Simulation summary

With LDA, we obtain for the (110) facet of B2 ScAg (9.7 Å thick film) a near-Fermi-level density of states (DOS, window half-width ≈ 0.2 eV) of 1.107 states/eV per atom.